{"formula": "ordered Zr0.75Hf0.25O2", "sg": "P4/mmm", "case": "pressure: 4.5 GPa", "xc": "DFT-LDA", "calculated smallest direct gap [eV]": 3.441}
{"formula": "AgIn", "sg": "P3m1", "xc": "DFT-LDA", "remark": "doubtful: the k-mesh, or the interpolation on it, may be too coarse", "density of states within about 0.2 eV of the Fermi level [states/eV per atom]": 0.342}
{"formula": "YPbPI2", "sg": "P-6m2", "case": "pressure: 6 GPa", "xc": "r²SCAN+rVV10", "remark": "doubtful: the gap is so narrow that the bands may be crossed or inverted", "calculated band gap [eV]": 0.1}
{"formula": "CdCrSi", "sg": "C2", "xc": "GGA-PBEsol", "density of states within about 0.2 eV of the Fermi level [states/eV per atom]": 0.686, "spin polarisation near the Fermi level [%]": -13.21, "largest spin moment on one atom [μB]": 0.727}
{"formula": "Hf2TiO6", "sg": "Immm", "xc": "GGA-PBEsol", "calculated band gap [eV]": 1.7}
{"formula": "Cd2HgF6", "sg": "P-3m1", "xc": "SevenNet-l3i5 (machine-learned potential)", "formation energy [eV per atom]": -2.0}
{"formula": "α-quartz SiO2", "xc": "r²SCAN", "density [g/cm³]": 2.627, "mean distance to the nearest neighbour [Å]": 1.612, "lattice constant a [Å]": 4.925, "lattice constant c [Å]": 5.423, "shortest distance from Si to another atom [Å]": 1.612, "experimental value": "density = 2.65 g/cm³ (α-quartz (low quartz)), a = 4.91, c = 5.4 Å (α-quartz)"}
{"formula": "Cu2PbP2Cl2", "sg": "Fmm2", "xc": "HSE", "calculated band gap [eV]": 0.0}
{"formula": "TiAl3-type NbGa3", "xc": "GGA-PBE", "formation energy [eV per atom]": -0.3}
{"formula": "CuGaF4", "sg": "Cmmm", "xc": "PBE+D3(BJ)", "calculated band gap [eV]": 0.0}
{"formula": "GeSc2SeTe3", "sg": "Imm2", "xc": "r²SCAN", "volume [Å³ per atom]": 28}
{"formula": "CrFeB8", "sg": "P2/m", "case": "under uniaxial strain of -3% in the [100] direction", "xc": "GGA-PBEsol", "energy relative to the unstrained cell [meV/atom]": 10.32, "uniaxial stress, positive in tension [GPa]": -15.49}